DFT results

Q: What does SevenNet-l3i5 (machine-learned potential) give for MgZn₃Si₄N₈ in R3̄m?
A: The volume is 8.8 A^3/atom.

Task: estimate the AM05 result for the neutral O vacancy (V_O) (6-fold site) in Rb₂Hf₂O₅ in P4/mmm (36-atom supercell, elemental reference states) (remark: doubtful: it includes the strain energy of another functional's geometry).
Answer: ΔEf 6.54 eV

Task: estimate the GGA-PBE result for the (010) facet of Ta₂O₅ in Cmmm (6.6 Å slab).
Answer: E_vac − E_VBM 5.61 eV

Q: What does GGA-PBEsol give for a neutral Al antisite on the Co site (Al_Co) in CoAl₅ in P2/m (aluminum-rich, 36 atoms/cell)?
A: The ΔEf is 0.10 eV.

Q: What does GGA-PBE give for Sr₂TiPbO₆ in P4mm (remark: doubtful)?
A: The directionally averaged hole effective mass (harmonic mean) is 1.399 mₑ.

Task: estimate the GGA-PBEsol result for the (10-10) surface of CdS in P63mc (10.9 Å film).
Answer: calculated E_gap 1.13 eV
Experiment gives bulk CdS (hexagonal (greenockite)) a band gap of 2.42 eV (direct).

Task: estimate the GGA-PBE result for the (010) facet of WGeSi in Fmm2 (20.9 Å slab).
Answer: specific surface energy 1.90 J m⁻²

Task: estimate the GGA-PBEsol result for the (101̄1) facet of Li₂SnN₂ in P3̄m1 (7.5 Å slab).
Answer: E_vac − E_VBM 2.99 eV

Q: What does HSE06@PBE give for a sheet of Sn4Se5S3 in Cm (2 layers)?
A: The calculated direct band gap is 1.488 eV.

Q: What does GGA-PBEsol give for the (010) surface of thenardite (Na2SO4) in Fddd (12.2 Å film)?
A: The specific surface energy is 0.42 J m⁻².

Q: What does LDA give for the neutral O vacancy (V_O) (next to 2 Ge and 1 Sn) in SnGe₂SiO₈ in C2/m (36-atom supercell, elemental reference states)?
A: The ΔEf is 4.48 eV.

Task: estimate the vdW-DF-cx result for the (001) surface of Pt2Ni3 in C2/m (12.6 Å film).
Answer: work function Φ 4.48 eV